DFT results

## Na2CdO2 [P212121]
r2SCAN meta-GGA results
magnetic moment per atom: 0.0 μB/atom

## ZrReB [Pmma]
r2SCAN meta-GGA results
theoretical electronic band gap: 0.0 eV

## Zr2TiNi9 [R-3m]
r2SCAN meta-GGA results
volume per atom: 12 Å³/atom

## YTeBr [Pmmn]
HSE06 hybrid DFT results
theoretical electronic band gap: 2.0 eV

## MgCoAl5 [P4/mmm]
r2SCAN meta-GGA results
G-modulus: 54 GPa
tensile modulus: 137 GPa

## RbAl3F10 [P4/mbm]
r2SCAN meta-GGA results
ρ: 3.43 g/cm3
formation energy ΔEcp relative to the most competing phases: 5 meV atom⁻¹
atomization energy per atom: 5.22 eV/atom

## SO3Cl2 [P21]
rev-vdW-DF2 results
ρ: 2.09 g/cm3
formation energy ΔEcp relative to the most competing phases: 110 meV atom⁻¹

## NaSrSe2 [R-3m], NSP calculation
r2SCAN meta-GGA results
formation energy from the elements: -1.4 eV/atom

## CsLi2FeF6 [I4mm]
r2SCAN+U results
maximum local magnetic moment: 3.99 μB
magnetization: 0.00 T
magnetic energy difference ΔE = E_other − EFM (lowest-energy other order): -108 meV per magnetic atom

## SrSn3 [Pm-3m]
r2SCAN+rVV10 results
ρ: 6.60 g/cm3
formation energy ΔEcp relative to the most competing phases: 45 meV atom⁻¹
atomization energy per atom: 3.51 eV/atom
DOS at EF: 0.24 per eV per atom

## Rh2Te [Pnma]
DFT (PBE) results
theoretical electronic band gap: 0.0 eV
experimental value: Rh2Te (phase not stated): band gap 0 eV (a metal, no gap)

## MnMoTeO6 [P21212]
r2SCAN+rVV10 results
ρ: 5.22 g/cm3
formation energy ΔEcp relative to the most competing phases: 31 meV atom⁻¹
atomization energy per atom: 5.04 eV/atom